Compound & Space group & Case & Method & Remark & Result & experimental value \\
\hline
ScAlN$_2$ & P3m1, No. 156 & same cell size and shape as InAlN$_2$ & DFT (PBEsol) & - & lowest q = 0 optical phonon frequency ν$_{opt}$ (minus sign if imaginary) 184.6 1/cm; mean clamped-ion dielectric constant 5.969; directionally averaged long-wavelength refractive index 2.443; refractive index difference n$_e$ − n$_o$ -0.018 & - \\
CsLiCoF$_4$ & P4/mmm, No. 123 & under 4.5 GPa pressure & DFT (r2SCAN) & - & maximum atom-resolved spin moment 2.494 μ_B & - \\
ScInN$_2$ & P3m1, No. 156 & - & DFT (LDA) & - & calculated band gap E$_g$ 1.46 eV & - \\
Fe6ZnSn & P2/m & - & TPSS & - & density of states within about 0.2 eV of the Fermi energy 0.675 states/eV per atom; spin polarization around the Fermi energy -39.29 %; maximum atom-resolved spin moment 2.634 μ_B & - \\
LiAsO3 & R-3c & - & DFT (PBEsol) & - & G$_{VRH}$ 25.05 GPa; VRH Young's modulus 63.53 GPa; stiffness matrix element C11 110.5 GPa; stiffness matrix element C12 44.85 GPa; stiffness matrix element C13 10.04 GPa & - \\
TiTaGe$_2$ & Amm2, No. 38 & - & DFT (LDA) & - & atomic volume 15.9 Å^3/atom & - \\
indium monoantimonide (InSb) & Immm, No. 71 & - & HSE06+D4 & - & calculated band gap E$_g$ 0.00 eV & InSb (zincblende, F-43m): band gap 0.18 eV (298 K) \\
ZnHgBr4 & - & sheet, +3.6% biaxial strain in its plane & DFT (LDA) & doubtful & electron effective mass m* 0.36 m_0 & - \\
VTiC$_2$ & P4/mmm, No. 123 & - & DFT (LDA) & - & E$_{form}$ -0.72 eV per atom & - \\
SbVS4 & P-6m2 & - & rVV10 & - & lowest q = 0 optical phonon frequency ν$_{opt}$ (minus sign if imaginary) 19.28 1/cm & - \\
Co3Pd3Sb2 & P4mm & - & DFT (PBEsol) & - & calculated band gap E$_g$ 0.00 eV & - \\
ScZnAlO$_4$ & R3m, No. 160 & - & rigid-ion Morse (force field) & - & lowest q = 0 optical phonon frequency ν$_{opt}$ (minus sign if imaginary) 129.9 1/cm & - \\
W$_2$MoGe$_3$Si$_3$ & I4mm, No. 107 & - & revTPSS & - & atomic volume 14.1 Å^3/atom & - \\
Al$_8$AsP$_3$Sb$_4$ & R3m, No. 160 & uniaxially strained by +1% along [11$\bar{2}$0] & DFT (PBEsol) & doubtful: the gap is so narrow that the bands may be inverted & directionally averaged hole effective mass (harmonic mean) 0.215 m_0 & - \\
Sn$_2$Se$_3$Te & P3m1, No. 156 & - & MACE-MPA-0 (machine-learned potential) & doubtful: it includes the strain energy of another functional's geometry & E$_{form}$ -0.10 eV per atom & - \\
TaMoN$_2$ & P3m1, No. 156 & uniaxially strained by -1% along [0001] & DFT (PBEsol) & - & atomic volume 10.2 Å^3/atom & - \\